First-principles data

With r2SCAN, we obtain for the Ag–Al complex (AgZn–AlZn) in B4 ZnO (charge 0) a QTAIM charge of a single O atom 1.2 Å away from the defect centre of -1.43 e, a QTAIM charge of a single O atom 2.4 Å away from the defect centre of -1.44 e, a QTAIM charge of a single O atom 2.5 Å away from the defect centre of -1.44 e, a QTAIM charge of a single Zn atom 2.8 Å away from the defect centre of 1.27 e, an O Bader charge (mean of 2 atoms, 2.8 Å from defect centre) of -1.24 e and a QTAIM charge of a single O atom 3.3 Å away from the defect centre of -1.43 e.

Calculations on interstitial Li at the Lomer edge dislocation in C [Fd-3m] (Burgers vector 1/2⟨110⟩, line along ⟨110⟩, glide plane (001), core structure: 5/7 ring, one defect per 10.1 Å of line) with HSE06 on r2SCAN geometries (remark: the same calculation in r2SCAN missed its lab check in Si; the crystal between the cell's cores is strongly sheared) yield a segregation energy from the bulk (charge state +1) to the dislocation core (charge state 0), Fermi level at mid-gap, sign chosen so that positive means attraction of 3.47 eV and a segregation energy to the dislocation for charge state +1, sign chosen so that positive means attraction of 3.31 eV.

Calculations on H interstitial in amorphous In-W-Zn-O (In:W:Zn = 3:1:2) (155-atom sample no. 3) with DD-PBE0 + transition-state theory with r2SCAN prefactors (remark: a learned potential made the glass; the activation energy is too high, to judge by measurements on In-Ga-Zn oxides) yield a lg(D / cm² s⁻¹) at 100 °C, Fermi level at EC, with trapping at charge -1 of -24.1, a lg(D / cm² s⁻¹) at 200 °C, Fermi level at EC, with trapping at charge -1 of -19.2, a lg(D / cm² s⁻¹) at 300 °C, Fermi level at EC, with trapping at charge -1 of -16.0 and a lg(D / cm² s⁻¹) at 400 °C, Fermi level at EC, with trapping at charge -1 of -13.7.

With r2SCAN+rVV10, we obtain for a short-circuited asymmetric capacitor of tetragonal PbTiO3 (001) (P4mm) on SrRuO3(001) with SrO termination, topped by Pd(001) (17 cation planes thick, ending in TiO2, cubic perovskite SrRuO3 and fcc Pd strained to fit the film, abrupt single-domain model, polarized toward the top interface, planes counted from the interface that the polarization points away from) (remark: not checked against measurements) an average atoms-in-molecules (AIM) charge per cation in cation layer 13 of 2.32 e, an average atoms-in-molecules (AIM) charge per cation in cation layer 14 of 1.44 e, an average atoms-in-molecules (AIM) charge per cation in cation layer 15 of 2.32 e, an average atoms-in-molecules (AIM) charge per cation in cation layer 16 of 1.44 e and an average atoms-in-molecules (AIM) charge per cation in cation layer 17 of 2.14 e.

With harmonic transition-state theory on rev-vdW-DF2, we obtain for the reaction SiH3CH3* → CH3* + SiH3* on Ru/Si-terminated CsCl-type RuSi(110) precovered with 7.2 Cl per nm² (0.97 nm² cell) (remark: this method missed its lab check on clean surfaces' barriers; the surface itself rearranges; the layer rearranges into a higher form than its reference, and a lower one may exist; the barrier may be too high, as the path starts above the reactants' lowest state) a log10 of the site-normalized backward rate constant in s⁻¹ at unit coverages, 300 °C of 4.8.

With RPBE//r2SCAN+rVV10, we obtain for the etch reaction PdCl2(s) + 2 Hhfac(g) → Pd(hfac)2(g) + 2 HCl(g) of PdCl2 (bulk) [Pnnm] (remark: only r2SCAN+rVV10 has a lab check's verdict) a total reaction energy per atom removed of 0.51 eV.

With DD-r2SCAN, we obtain for the N–Ta complex (NO–TaSn) in rutile SnO2 [P42/mnm] (in its lowest form at each charge) (remark: the pair may not be bound; the supercell may bias an open shell's anisotropy; not checked against measurements) an algebraically smallest eigenvalue of Pij, the elastic dipole tensor, in the +1 charge state with EF at the valence-band edge (positive if the crystal expands) of -0.4 eV, a middle principal elastic dipole moment at charge +1, Fermi level at VBM (sign convention: positive expands the crystal) of 2.4 eV and a maximum principal elastic dipole, charge +1, EF − E_VBM = 0 (positive for expansion) of 2.4 eV.

With ωB97M-V//ωB97X-D3(BJ), we obtain for gaseous NbF4(NEtMe) (name: (ethylmethylamido)tetrafluoroniobium) (remark: the ion is at best metastable) an E(cation//cation) − E(cation//neutral) of -1.18 eV.

With r2SCAN+rVV10, we obtain for polar orthorhombic Hf0.5Zr0.5O2 (space group Pca2_1) with 3.12% of the cations replaced by Si and 3.12% by Ce (stress-free, one quasi-random Hf15Zr15SiCeO64 cell, uniform polarization reversal with oxygen crossing the cation planes, through Pbcm) (remark: this method missed its lab check; real films switch at far lower fields) an intrinsic coercive field from the maximum slope of the switching path, forward of 24.8 MV/cm and an intrinsic coercive field from the maximum slope of the switching path, backward of 18.7 MV/cm.

Calculations on a N interstitial (N_i) in zircon-type ZrSiO4 (in the growth that favours it most, with chemical potentials relative to the elements of -1.03 eV for N) with r2SCAN with HSE06 band edges (remark: a lower state may be missing; the guest may have taken a host atom's site; not checked against measurements) yield an E_form at the VBM (q = -3) of 18.06 eV.

With r2SCAN, we obtain for Cl added to a threefold-coordinated Si atom (bonded to three C) near the 4H-SiC(0001)–Al2O3 interface (0.9 Å into the 4H-SiC from interface 1, the Si face, (0001), of 4H-SiC against Al2O3) (remark: one site in one model; the site was built around H, so may be tight; a lower structure may be missing; the passivant also bonds to other atoms; not checked against measurements) a passivation reaction energy Er w.r.t. Cl2 molecules, with the Fermi energy at the centre of the 4H-SiC band gap (negative values exothermic) of -3.12 eV and a passivation energy ΔE_pass with HCl as precursor and 1/2 H2 as by-product (negative = exothermic), EF at midgap of 4H-SiC of -2.15 eV.

Calculations on the band of the bend of OH bonded to Hf and Si (the lower in wavenumber of 2 such; one mode per cell) at the reacting site before the step Hf-O-H* + SiH(NMe2)3 → Hf-O-SiH(NMe2)2* + HNMe2 (earlier: HfCl4 binds at O-H and loses Cl as HCl, then H2O replaces the grafted group's Cl with OH, releasing HCl (three times)) on α-cristobalite SiO2(101) with 4.9 single silanols per nm² (1.6 nm² cell) with rev-vdW-DF2 (remark: not checked against measurements; less sure, as it couples to atoms that were held) yield an infrared intensity I⊥ (per cell, field perpendicular to the surface plane) of 27 km/mol.

With HSE06, we obtain for Mg on Zn's site next to a vacancy of In in InGaZnO4 [P2/m] (with its cations ordered, on the In site with 6 O neighbours at a mean 2.19 Å, net spin 1 μB at charge 0 and 2 μB at charge -1, in a metastable form at charge 0) (remark: the same atoms are lower as another defect; may be a broken-symmetry spin state; the pair isn't bound at some charges; depends on the cell's size; from an extrapolated curve; such barriers missed their lab check, and real ones can be far lower) an electron capture barrier Eb (classical, CCD, initial charge state q = 0) of 1.19 eV, a Marcus barrier height for electron trapping at the defect with charge 0 of 2.04 eV, a classical barrier for hole capture at charge state -1 (configuration-coordinate diagram) of 0.03 eV and a ΔEb for h⁺ capture (Marcus), initial charge state -1 of 0.05 eV.

Calculations on the gas-phase protolysis Ta(CH3)3Cl2 + N2H4 → Ta(NH2NH)(CH3)2Cl2 + CH4 with transition-state theory with Eckart tunneling on ωB97M-V//ωB97X-D3(BJ) (remark: this method missed its lab check on rates) yield a common logarithm of the high-pressure limiting rate coefficient in cm³ molecule⁻¹ s⁻¹ at 100 °C of -18.9, a common logarithm of the high-pressure limiting rate coefficient in cm³ molecule⁻¹ s⁻¹ at 200 °C of -18.3, a common logarithm of the high-pressure limiting rate coefficient in cm³ molecule⁻¹ s⁻¹ at 300 °C of -17.8 and a common logarithm of the high-pressure limiting rate coefficient in cm³ molecule⁻¹ s⁻¹ at 400 °C of -17.4.

With r2SCAN-D4/SMD//B3LYP-D4, we obtain for the Si-H bond of SiH2(SiH3)-H, a model cluster for silicon, oxidized by aqueous peroxyacetic acid in the presence of HF (3 further explicit waters, etchant at 1 mol/L, its parts already together, an alternative to the lowest path found, multistep oxidation) (remark: this method missed its lab check) an overall free-energy barrier ΔG‡ (25 °C, largest climb from the reactants or any earlier minimum) of 119.7 kJ mol⁻¹.

Calculations on interstitial Sb (Sb_i) diffusion in Ni2Si [Pnma] (axes b < a < c) with r2SCAN (remark: not checked against measurements; the whole cell distorts, so it may depend on the cell's size) yield a diffusion barrier along [010] of 2.09 eV, a migration energy for three-dimensional diffusion of 2.28 eV and a highest saddle-point energy along the Sb diffusion path relative to bulk Sb of 7.74 eV.

Calculations on the gas-phase dissociation CrO2(NEtMe)2⁻ → CrO2(NEtMe) + NEtMe⁻ with ωB97M-V//ωB97X-D3(BJ) (remark: not checked against measurements; the double hybrid and the other functionals disagree) yield a dissociation energy at 0 K of 3.80 eV.

With r2SCAN+rVV10, we obtain for a metal-ferroelectric-metal stack of (001)-oriented P4mm BaTiO3 and Pt(001) electrodes at zero bias (17 cation planes thick, ending in BaO, fcc Pt strained to fit the film, abrupt single-domain model, with Pb in place of all the outermost cations at its top interface, polarized toward the top interface, at the interface that the polarization points away from) (remark: not checked against measurements) an interface distance d from the film's terminal cations to the electrode's first atomic layer of 2.65 Å, an out-of-plane buckling of the electrode's atomic layer adjacent to the film of 0.47 Å, an electrode Bader charge (half nearest the interface) of -0.10 e/nm², an average atoms-in-molecules (AIM) charge q(O) of the film's outermost oxygen of -1.18 e and a maximum protrusion of film oxygen beyond the film's outermost cations of 0.30 Å.

With PBEsol ΔSCF on r2SCAN+rVV10 geometries, we obtain for a C atom (bonded to N and 3 C) of intact adsorbed tBuNH2 on bare Rh(111) (coverage 1.01 per nm²) (remark: not checked against measurements; the hole is probably overscreened in this small cell) a core-level C 1s binding-energy shift (relative to C bonded to N and 3 C in gaseous tBuNH2, after adding the adsorbate-free surface's work function) of -0.05 eV.

Calculations on Si2H6* → SiH3SiH2* + H* on Si-terminated C54-TiSi2(111) with 5.9 I/nm² preadsorbed (1.36 nm² cell) with rev-vdW-DF2 (remark: not checked against measurements; the surface itself rearranges; the layer rearranges into a higher form than its reference, and a lower one may exist; the layer has a lower arrangement that the search missed) yield a reaction energy for separately adsorbed reactants and products of -0.22 eV.

Calculations on one adsorbed Pb atom on an Au(100) substrate with PBEsol (remark: the same calculation in r2SCAN+rVV10 missed its lab check on barriers) yield an adatom migration barrier for hopping in the most favourable direction of 0.633 eV and an Ea (exchange mechanism, adatom with surface atom) of 0.456 eV.

Calculations on an O atom (bonded to 4 In; 2.99 Å from the defect) at an O vacancy holding one H (charge -1; as H on metal; the missing O was bonded to 2 In and 2 Zn; nearest metals Zn at 2.0 Å, In at 2.0 Å, Zn at 2.2 Å, In at 2.4 Å and Zn at 3.1 Å) in a-InGaZnO (In:Ga:Zn = 5:1:6) with LAK on r2SCAN geometries (remark: such values missed their lab check; a learned potential made the glass; it may ionize in a larger cell; metals trap two of the electrons, and in HSE06 such forms are almost never as stable as charge +1) yield a C_Q(¹⁷O) of -3.58 MHz.

With transition-state theory on r2SCAN+rVV10, we obtain for one Ne atom in amorphous Al2SiO5 (at one cell's bottleneck, in a ring of 2 Al, 3 Si and 5 O atoms, centred 1.62 Å from the nearest atom of the undisturbed glass, closest contact Ne to O 2.20 Å) (remark: not checked against measurements; a learned potential made the glass; uncertain by an order of magnitude or more; a real film may be far more permeable) a log10 of that cell's dilute-gas permeability in mol/(m s Pa) at 25 °C of -42.2, a log10 of that cell's dilute-gas permeability in mol/(m s Pa) at 200 °C of -31.8, a log10 of that cell's dilute-gas permeability in mol/(m s Pa) at 400 °C of -26.6 and a log10 of that cell's dilute-gas permeability in mol/(m s Pa) at 900 °C of -21.2.

Calculations on a Ga atom (with a share of the trapped electrons; neighbours O at 1.90 and 1.95 Å; H at 1.68 Å; nearest metal Ga at 2.47 Å; 1.2 Å from the defect) at an O vacancy with one H 2.4 Å away (charge -1; as H on metal; the missing O was bonded to 4 Ga; the metals nearest to the vacant site are Ga at 1.2 Å, Ga at 1.5 Å, Ga at 3.2 Å, Ga at 3.4 Å and Ga at 3.4 Å) in amorphous Ga2O3 with r2SCAN (remark: such values missed their lab check; a learned potential made the glass; metals trap two of the electrons) yield a NQCC C_Q for Ga-71 of -25.6 MHz and a quadrupole asymmetry parameter η of 0.81.

Calculations on the band of the antisymmetric Hf-N stretch of NH2 bonded to Hf (mixed with the rock of NH2 bonded to Hf; one mode per cell) at the reacting site after the step N-Hf(NH2)(NEtMe)2* + NH3 → N-Hf(NH2)2(NEtMe)* + HNEtMe (earlier: Hf(NEtMe)4 binds at N-H and loses NEtMe as HNEtMe, then NH3 replaces the grafted group's NEtMe with NH2, releasing HNEtMe) on β-Si3N4(0001) with surface densities of 6.0 nm⁻² for NH2 and 6.0 nm⁻² for NH (1.5 nm² cell) with PBEsol (remark: such values missed their lab check in r2SCAN+rVV10; the product may have lower forms; less sure, as it couples to atoms that were held) yield a wave number (harmonic) of 518 cm-1.

Calculations on K at the Ga position (KGa) in α-GaN (charge -1, spin 1/2, about Cs symmetry, nucleus: K with 5 N at 2.33 to 3.12 Å, part of the defect, 2.33 Å from the atom with the most spin) with PBEsol on HSE06 geometries yield an eQV_zz/h for the potassium-39 nucleus of 4.76 MHz and an atomic spin population (Voronoi partitioning) of 0.044 electrons.

With harmonic transition-state theory on optB88-vdW//rev-vdW-DF2, we obtain for the reaction MoO2(acac)2* → MoO(acac)2* + O* on Mo(110) precovered with 1.1 acac per nm² (1.75 nm² cell, acac: acetylacetonate) (remark: the same calculation in rev-vdW-DF2 missed its lab check on clean surfaces' barriers; the program warned about an electronic state; the saddle has no imaginary mode on a rigid slab; the search may have missed a lower arrangement of the layer; may be too fast, as any rise to the separated fragments isn't counted) a log₁₀ of the forward rate constant kf (s⁻¹) at 200 °C of 8.7, a log₁₀ of the forward rate constant kf (s⁻¹) at 300 °C of 9.4 and a log₁₀ of the forward rate constant kf (s⁻¹) at 400 °C of 9.9.

With r2SCAN+rVV10, we obtain for W(CO)6 adsorbed on aminated monoclinic HfO2(001), with 3.8 bridging NH2 and 3.8 bridging OH per nm² (coverage 0.95 per nm², intact) (remark: the surface is metastable, as it has a lower form; at best metastable, as a reacted form is lower in r2SCAN+rVV10) a net QTAIM charge of the adsorbate of -0.03 e and a vacuum level shift upon adsorption of -0.12 eV.

Calculations on F on C's site in 3C-SiC [F-43m] (net spin 1 μB at charge +2 and 0 μB at charge +1) with HSE06 (remark: one vibration describes it poorly; from an extrapolated curve; such barriers missed their lab check, and real ones can be far lower) yield a classical barrier for hole capture at charge state +1 (configuration-coordinate diagram) of 0.01 eV.

Calculations on a V_O–N complex near the HfO2/GaN(0001) interface (0.8 Å into the amorphous HfO2 from interface 1, the Ga face, (0001), of GaN against HfO2) with HSE06 (remark: one site in one model; this method missed its lab check) yield a Fermi-contact term A_iso for N-14, atom of highest spin density, q = +3 of 15.9 MHz.

With HSE06, we obtain for the Ga–Ga complex (GaMg–GaMg) in MgO [Fm-3m] (charge -1, spin 1/2, about C2h symmetry, nucleus: Mg with 6 O at 2.01 to 2.12 Å, 4.45 Å from the atom with the most spin, mean of 2 alike) (remark: this charge is never the stable one; the isotropic part lacks core polarization) a principal value of A(²⁵Mg) with the lowest magnitude of -2.42 MHz, a ²⁵Mg HFC principal component Aii (middle in magnitude) of -2.43 MHz and a ²⁵Mg principal hyperfine coupling constant of largest magnitude of -3.18 MHz.

With PBEsol, we obtain for rutile TiO2 with 1 Y for Ti and 1 Sb for Ti in 16 formula units (lowest arrangement found, stress-free, space group Cm, the ideal rutile cell's axes a ≤ b, single domain at 0 K and fixed strain) (remark: the same calculation in r2SCAN+rVV10 missed its lab check; the rutile cell can't hold a distortion that may lower it; a very soft mode makes the permittivity uncertain along one axis; functionals disagree on how polar it is; the cell is polar, so this may be a frozen ferroelectric's response; undoped rutile TiO2 comes out much too soft) a minimum eigenvalue of the total (electronic + ionic) dielectric tensor of 125, a middle eigenvalue of the static dielectric tensor of 175 and a largest principal zero-frequency dielectric constant of 366.